GAM run on K2Sb2SSe3 in P1 finished: hole effective mass m_h* harmonically averaged over directions = 1.991 m0, G_VRH = 7.12 GPa, Young's modulus (Voigt–Reuss–Hill average) = 17.84 GPa, Poisson's ratio (Hill) = 0.252, polycrystalline P-wave velocity = 2.498 km s⁻¹, shear sound speed (polycrystalline) = 1.438 km s⁻¹
GGA-PBEsol run on Ba2MgO3 in P-3m1, no. 164 finished: hole effective mass m_h* harmonically averaged over directions = 1.025 m0
r²SCAN run on ordered K0.5Li0.5BeSb in P-3m1, no. 164 finished: hole effective mass m_h* harmonically averaged over directions = 0.288 m0
r2SCAN+D3(BJ)-ATM run on LiAgGa2S4 in I-4 (remark: doubtful) finished: hole effective mass m_h* harmonically averaged over directions = 1.786 m0
LDA run on AuBO2 in C2/c, no. 15 (remark: doubtful: it relaxed to a cell whose proportions differ from the given one's by over 8%) finished: hole effective mass m_h* harmonically averaged over directions = 1.591 m0
rVV10 run on Al4Se3SCl4 in P1, no. 1 finished: hole effective mass m_h* harmonically averaged over directions = 1.098 m0, G_VRH = 10.21 GPa, Young's modulus (Voigt–Reuss–Hill average) = 26.03 GPa, highest zone-center phonon frequency of the computed cell = 531.6 1/cm, formation energy referenced to the C2/m phases of AlSCl and AlSeCl = 2.164 meV per atom, Poisson's ratio (Hill) = 0.275
GGA-PBEsol run on AuIrSe2 in R-3m finished: hole effective mass m_h* harmonically averaged over directions = 0.660 m0, G_VRH = 29.09 GPa, Young's modulus (Voigt–Reuss–Hill average) = 80.11 GPa, C11 = 139.9 GPa, C12 = 62.77 GPa
r²SCAN run on KTlH2F4 in I422, no. 97 finished: hole effective mass m_h* harmonically averaged over directions = 0.991 m0
WC run on Rb2Au2SeS3 in Amm2 (remark: doubtful) finished: hole effective mass m_h* harmonically averaged over directions = 6.022 m0
rVV10 run on ordered HgBr0.25Cl1.25I0.5 in Fmm2, no. 42 (remark: doubtful) finished: hole effective mass m_h* harmonically averaged over directions = 0.607 m0
GGA-PBEsol run on RbK2H3 in Immm finished: hole effective mass m_h* harmonically averaged over directions = 1.817 m0, G_VRH = 5.54 GPa, Young's modulus (Voigt–Reuss–Hill average) = 14.36 GPa, Poisson's ratio (Hill) = 0.296, polycrystalline P-wave velocity = 3.182 km s⁻¹
HSE run on RbCs2K2F5 in C2/m (remark: doubtful) finished: hole effective mass m_h* harmonically averaged over directions = 5.295 m0
SOGGA run on LiSrP in R-3m, no. 166 finished: hole effective mass m_h* harmonically averaged over directions = 0.725 m0
LDA run on MgScInS4 in Imma finished: hole effective mass m_h* harmonically averaged over directions = 0.392 m0
HLE16 run on ordered In0.6Al0.4P0.8Sb0.2 in Imm2, no. 44 finished: hole effective mass m_h* harmonically averaged over directions = 0.456 m0
optB88-vdW run on CsNaZnO2 in C2/c, no. 15 finished: hole effective mass m_h* harmonically averaged over directions = 1.628 m0
GGA-PBEsol run on KBaSb in F-43m, no. 216 (remark: doubtful) finished: hole effective mass m_h* harmonically averaged over directions = 1.048 m0
GGA-PBEsol run on Ca2AgInTe4 in I-42m finished: hole effective mass m_h* harmonically averaged over directions = 1.400 m0, C11 = 35.00 GPa, C12 = 31.92 GPa, C13 = 30.81 GPa, C33 = 45.51 GPa
GGA-PBEsol run on RaAgSF in P4/nmm finished: hole effective mass m_h* harmonically averaged over directions = 0.657 m0, G_VRH = 25.78 GPa, Young's modulus (Voigt–Reuss–Hill average) = 67.43 GPa, C11 = 101.1 GPa, C12 = 32.60 GPa
EV93 run on Sc2Ga3AlN6 in Cmmm, no. 65 finished: hole effective mass m_h* harmonically averaged over directions = 0.393 m0
r²SCAN run on Pb2Sn2HgTe5 in Cm, no. 8 finished: hole effective mass m_h* harmonically averaged over directions = 0.183 m0
AM05 run on Pb2CdSnSe4 in R-3m, no. 166 finished: hole effective mass m_h* harmonically averaged over directions = 0.208 m0
r²SCAN run on calcium indium sulfide in Cccm, no. 66 (remark: doubtful) finished: hole effective mass m_h* harmonically averaged over directions = 0.749 m0
GGA-PBEsol run on LiBSnO4 in I-4 (remark: doubtful) finished: hole effective mass m_h* harmonically averaged over directions = 2.626 m0